{"formula": "ZrTa2NiSi4", "sg": "Pmm2", "case": "at 3 GPa", "xc": "MACE-MPA-0 (machine-learned potential)", "cell volume per atom [Å3/atom]": 15.0}
{"formula": "CuNi2Se4", "sg": "#12", "xc": "MACE-MPA-0 (machine-learned potential)", "cell volume per atom [Å3/atom]": 17.8}
{"formula": "C10H8Br2F2Sb2Pt", "sg": "#2", "xc": "r²SCAN+D3(BJ)", "cell volume per atom [Å3/atom]": 13.5}
{"formula": "RhNi4Al5", "sg": "#156", "case": "at 2 GPa", "xc": "CHGNet 0.3.0 (machine-learned potential)", "cell volume per atom [Å3/atom]": 13.1}